Formula & Space group & lab value & Functional & Result \\
\hline
tetragonal Ca$_{2}$ZnAl$_{7}$ & P4mm, No. 99 & - & r²SCAN & Im ε$_{inter}$ at ħω = 0.5 eV 40; Im ε$_{inter}$ at ħω = 0.75 eV 31; Im ε$_{inter}$ at ħω = 1 eV 25; Im ε$_{inter}$ at ħω = 1.25 eV 24; Im ε$_{inter}$ at ħω = 1.5 eV 22; Im ε$_{inter}$ at ħω = 2 eV 34 \\
trigonal NaTlSrCl$_{6}$ & P-31c, No. 163 & - & r2SCAN+rVV10 & occupation n_6s per Tl atom 1.0; centroid of the occupied Tl 6s PDOS (E$_{VBM}$ = 0) -5.55 eV; occupation n_6p per Tl atom 1.3; occupation n_3p per Cl atom 5.6; centroid of the occupied Cl 3p PDOS (E$_{VBM}$ = 0) -1.07 eV \\
monoclinic SrP$_{2}$O$_{6}$ & C2/c, No. 15 & SrP2O6 (amorphous): optical gap = 6.8 eV (VUV transmission edge) & HSE & calculated band gap 7.59 eV \\
BaMgPt2Si2 & P-3m1 & - & r²SCAN & hyperbolic window width 0.89 eV; average interband ε₂ between 800 and 2500 nm 17 \\